DFT results

r²SCAN gives orthorhombic CdPd3Sr3 (No. 63) a calculated density of 6.30 g/cm3, an energy relative to competing phases of 0 meV per atom, an E_coh per atom of 3.29 eV per atom and a total density of states (TDOS) at E_F of 0.42 per eV per atom. r²SCAN predicts that orthorhombic FeLiSi (No. 59) (no spin) has a calculated density of 3.99 g/cm3, an E_coh per atom of 3.65 eV per atom and a total density of states (TDOS) at E_F of 0.699 per eV per atom. r²SCAN gives pyrochlore Ho2O7Sn2 a calculated density of 8.13 g/cm3 and an energy relative to competing phases of -59 meV per atom. r²SCAN gives trigonal Al2Cu3Pd4 (No. 164) a calculated density of 9.25 g/cm3, an energy relative to competing phases of 30 meV per atom, an E_coh per atom of 4.46 eV per atom and a total density of states (TDOS) at E_F of 0.19 per eV per atom. r²SCAN gives orthorhombic Ca3Ge4Rh4 (No. 71) a calculated density of 6.37 g/cm3, an energy relative to competing phases of 54 meV per atom, an E_coh per atom of 4.75 eV per atom and a total density of states (TDOS) at E_F of 0.41 per eV per atom. r²SCAN+rVV10 gives sulvanite Cu3NbSe4 a calculated density of 5.63 g/cm3, an energy relative to competing phases of -72 meV per atom and an E_coh per atom of 4.32 eV per atom. r²SCAN gives tetragonal O4PbZr (No. 88) a calculated density of 8.24 g/cm3, an energy relative to competing phases of 47 meV per atom and an E_coh per atom of 5.62 eV per atom. r²SCAN predicts that rhombohedral AlAu6Mg8 (No. 148) has a calculated density of 7.94 g/cm3, an energy relative to competing phases of 13 meV per atom, an E_coh per atom of 3.06 eV per atom and a total density of states (TDOS) at E_F of 0.35 per eV per atom. r²SCAN+rVV10 gives monoclinic AuRbS3 (No. 15) a calculated density of 4.69 g/cm3 and an E_coh per atom of 3.30 eV per atom. r²SCAN+U gives tetragonal NiO6RhTe (No. 102) a calculated density of 6.65 g/cm3 and an energy relative to competing phases of 20 meV per atom. Experiment gives BaNb2O6 (orthorhombic) a density of 5.44 g/cm³ (298 K). r²SCAN predicts that orthorhombic BaNb2O6 (No. 20) has a calculated density of 5.61 g/cm3, an energy relative to competing phases of 7 meV per atom and an E_coh per atom of 6.66 eV per atom. r²SCAN gives HfVIr (Cmcm) a calculated density of 14.49 g/cm3, an energy relative to competing phases of -8 meV per atom, an E_coh per atom of 6.83 eV per atom and a total density of states (TDOS) at E_F of 0.75 per eV per atom. r²SCAN+rVV10 gives hexagonal Pd6Sn4Sr (No. 187) a calculated density of 9.37 g/cm3, an energy relative to competing phases of 10 meV per atom, an E_coh per atom of 4.50 eV per atom and a total density of states (TDOS) at E_F of 0.34 per eV per atom. r²SCAN gives WSi (P4/nmm) a calculated density of 12.59 g/cm3, an energy relative to competing phases of 6 meV per atom, an E_coh per atom of 6.55 eV per atom and a total density of states (TDOS) at E_F of 0.19 per eV per atom. r²SCAN predicts that tetragonal BeCdS2 (No. 122) has a calculated density of 4.04 g/cm3, an energy relative to competing phases of 36 meV per atom and an E_coh per atom of 3.67 eV per atom. r²SCAN gives monoclinic Ba2Mg3Si4 (No. 12) a calculated density of 3.50 g/cm3, an energy relative to competing phases of -3 meV per atom, an E_coh per atom of 3.51 eV per atom and a total density of states (TDOS) at E_F of 0.17 per eV per atom. r²SCAN gives trigonal N4Sc2Zr3 (No. 164) a calculated density of 5.78 g/cm3, an E_coh per atom of 6.71 eV per atom and a total density of states (TDOS) at E_F of 0.266 per eV per atom. r²SCAN+U predicts that trigonal AsCoO6Pt (No. 149) has a calculated density of 8.42 g/cm3 and an energy relative to competing phases of 189 meV per atom. PBEsol predicts that tetragonal Hf4N4Ti (No. 87) has a calculated density of 12.34 g/cm3, an energy relative to competing phases of 34 meV per atom and a total density of states (TDOS) at E_F of 0.51 per eV per atom. As measured, CSi (P63mc) has a density of 3.2 g/cm³ (4-layer polytype, ceramic, sintered, mixed 4H/6H, powder with 1.69 wt% O). As measured, CSi (β (cubic), F-43m) has a cohesive energy of 6.34 eV per atom. r²SCAN predicts that 4H-CSi has a calculated density of 3.23 g/cm3, an energy relative to competing phases of -294 meV per atom and an E_coh per atom of 6.44 eV per atom. r²SCAN gives hexagonal Ga3PdSr2 (No. 187) a calculated density of 5.38 g/cm3, an energy relative to competing phases of 27 meV per atom, an E_coh per atom of 3.34 eV per atom and a total density of states (TDOS) at E_F of 0.64 per eV per atom. r²SCAN gives BaRh2Ga2 (I4/mmm) a calculated density of 7.91 g/cm3, an energy relative to competing phases of 201 meV per atom, an E_coh per atom of 4.25 eV per atom and a total density of states (TDOS) at E_F of 0.51 per eV per atom. r²SCAN+rVV10 gives trigonal GeS7Sb4 (No. 164) a calculated density of 4.61 g/cm3, an energy relative to competing phases of 87 meV per atom and an E_coh per atom of 3.30 eV per atom. r²SCAN predicts that tetragonal Cu2Ni7 (No. 139) has a calculated density of 9.27 g/cm3, an energy relative to competing phases of 14 meV per atom, an E_coh per atom of 4.47 eV per atom and a total density of states (TDOS) at E_F of 0.94 per eV per atom. r²SCAN gives tetragonal MgSn2SrZn (No. 129) a calculated density of 5.29 g/cm3, an energy relative to competing phases of -24 meV per atom, an E_coh per atom of 2.76 eV per atom and a total density of states (TDOS) at E_F of 0.24 per eV per atom. r²SCAN+U gives triclinic CuO6V2 (No. 2) a calculated density of 3.96 g/cm3 and an energy relative to competing phases of -4 meV per atom. PBEsol gives orthorhombic Al2CoY (No. 63) a calculated density of 4.87 g/cm3, an energy relative to competing phases of -4 meV per atom and a total density of states (TDOS) at E_F of 0.81 per eV per atom. r²SCAN+rVV10 gives NaInTe2 (I4/mcm) a calculated density of 5.28 g/cm3, an energy relative to competing phases of -18 meV per atom and an E_coh per atom of 2.91 eV per atom. r²SCAN predicts that hexagonal HfMn6Sn6 (No. 191) has a calculated density of 8.34 g/cm3, an energy relative to competing phases of 13 meV per atom, an E_coh per atom of 3.58 eV per atom and a total density of states (TDOS) at E_F of 0.77 per eV per atom. r²SCAN gives YHf2Co9 (R-3m) a calculated density of 9.98 g/cm3, an energy relative to competing phases of 31 meV per atom, an E_coh per atom of 5.12 eV per atom and a total density of states (TDOS) at E_F of 1.08 per eV per atom. r²SCAN gives orthorhombic CaFLiO6Ta2 (No. 74) a calculated density of 6.26 g/cm3, an energy relative to competing phases of 40 meV per atom and an E_coh per atom of 6.64 eV per atom. r²SCAN gives MgPt8 (I4/mmm) a calculated density of 19.23 g/cm3, an energy relative to competing phases of 16 meV per atom, an E_coh per atom of 5.53 eV per atom and a total density of states (TDOS) at E_F of 0.91 per eV per atom.